We ran r²SCAN+rVV10 on Cs1 S2 Yb1 (space group P6_3/mmc) and found that its maximum local magnetic moment is 0.77 μB, its saturation magnetization is 0.00 T, its absolute value of the spin polarization at EF is 0.00 % and its E(lowest non-FM order) − E(FM) is -7 meV per magnetic atom.